Simulation summary

Crystal	Symmetry	Theory	Result
Hf2Ni6Pt	C2/m	r²SCAN	ε2^inter(0.5 eV) 89; ε2^inter(0.75 eV) 57; ε2^inter(1 eV) 40; ε2^inter(1.25 eV) 36; ε2^inter(1.5 eV) 32; ε2^inter(2 eV) 23
Rh5IrZn4	P4/mmm, #123	r²SCAN	ε2^inter(0.5 eV) 128; ε2^inter(0.75 eV) 90; ε2^inter(1 eV) 53; ε2^inter(1.25 eV) 34; ε2^inter(1.5 eV) 29; ε2^inter(2 eV) 20
Cs3AgPo	P6_3/m, #176	r2SCAN+rVV10	ε2^inter(0.5 eV) 1.4; ε2^inter(0.75 eV) 0.22; ε2^inter(1 eV) 0.32; ε2^inter(1.25 eV) 1.4; ε2^inter(1.5 eV) 1.7; ε2^inter(2 eV) 1.2
Ta2NbMo3	P4/mmm, #123	r²SCAN	ε2^inter(0.5 eV) 50; ε2^inter(0.75 eV) 33; ε2^inter(1 eV) 28; ε2^inter(1.25 eV) 29; ε2^inter(1.5 eV) 21; ε2^inter(2 eV) 17
ZnIn6Sn2	C2/m, #12	r²SCAN	ε2^inter(0.5 eV) 246; ε2^inter(0.75 eV) 152; ε2^inter(1 eV) 81; ε2^inter(1.25 eV) 52; ε2^inter(1.5 eV) 38; ε2^inter(2 eV) 17
Ba2Au7Ge	P-4m2, #115	r²SCAN	ε2^inter(3 eV) 7.4; ε2^inter(5 eV) 5.1
Ni6AlB2	Immm	r²SCAN	ε2^inter(3 eV) 9.1; ε2^inter(5 eV) 7.6
LaZn2Ge2	I4/mmm, #139	r²SCAN	ε2^inter(0.5 eV) 25; ε2^inter(0.75 eV) 34; ε2^inter(1 eV) 23; ε2^inter(1.25 eV) 18; ε2^inter(1.5 eV) 22; ε2^inter(2 eV) 27
Zr2TiAuO	P4/mmm, #123	r²SCAN	ε2^inter(0.5 eV) 64; ε2^inter(0.75 eV) 44; ε2^inter(1 eV) 34; ε2^inter(1.25 eV) 28; ε2^inter(1.5 eV) 25; ε2^inter(2 eV) 20
Cd3In	Pm-3m, #221	r²SCAN	ε2^inter(0.5 eV) 147; ε2^inter(0.75 eV) 66; ε2^inter(1 eV) 35; ε2^inter(1.25 eV) 26; ε2^inter(1.5 eV) 24; ε2^inter(2 eV) 10
Zn3Al5	P-1, #2	r²SCAN	ε2^inter(0.5 eV) 251; ε2^inter(0.75 eV) 151; ε2^inter(1 eV) 113; ε2^inter(1.25 eV) 85; ε2^inter(1.5 eV) 57; ε2^inter(2 eV) 26
ScTaRh2	P4/mmm	r²SCAN	ε2^inter(0.5 eV) 42; ε2^inter(0.75 eV) 35; ε2^inter(1 eV) 28; ε2^inter(1.25 eV) 32; ε2^inter(1.5 eV) 28; ε2^inter(2 eV) 17
Zr2CBi	R3m, #160	r²SCAN	ε2^inter(0.5 eV) 58; ε2^inter(0.75 eV) 38; ε2^inter(1 eV) 28; ε2^inter(1.25 eV) 22; ε2^inter(1.5 eV) 17; ε2^inter(2 eV) 17
FeBe4Al	F-43m, #216	r²SCAN	ε2^inter(0.5 eV) 45; ε2^inter(0.75 eV) 26; ε2^inter(1 eV) 16; ε2^inter(1.25 eV) 14; ε2^inter(1.5 eV) 12; ε2^inter(2 eV) 24
Rh5Ga4Sn	P4/mmm, #123	r²SCAN	ε2^inter(0.5 eV) 60; ε2^inter(0.75 eV) 38; ε2^inter(1 eV) 27; ε2^inter(1.25 eV) 25; ε2^inter(1.5 eV) 19; ε2^inter(2 eV) 15
Sc2HfNi	Cmcm	r²SCAN	ε2^inter(3 eV) 12; ε2^inter(5 eV) 6.9